{"compound": "YSc2O4", "space_group": "Cmcm", "system": "P_O defect (next to 2 Sc and 2 Y), 1 in 24", "method": "GGA-PBEsol", "substitution energy [eV]": 5.43}